Computed values

According to HSE03, a nanosheet of Mn₂AsPS₆ has a net moment of 0.40 μB/atom. At the MACE-MPA-0+D3(BJ) (machine-learned potential) level, monoclinic bismuth indium tantalum selenide BiInTa₂Se₈ in P2, monoclinic (P = 2 GPa) shows a volume of 23.5 Å³/atom. At the GGA-PBE level, a sheet of NbSn3S8 (-0.5% biaxial strain in its plane) shows a mean distance to the nearest neighbour of 2.537 Å, a height between the outermost atoms of 2.985 Å, a shortest distance from Nb to its first shell of neighbours of 2.497 Å and a longest distance from Nb to its first shell of neighbours of 2.497 Å. At the GGA-PBE level, orthorhombic intermetallic HfTi₂Ni₃Sn₃ in Imm2, orthorhombic (ε_[001] = -0.8%, uniaxial) shows a volume of 18.0 Å³/atom.